1. TiNiZnIn (F-43m, #216): MACE-MPA-0 (machine-learned potential) (remark: without LO-TO splitting) highest-frequency Γ mode without LO–TO splitting 195 1/cm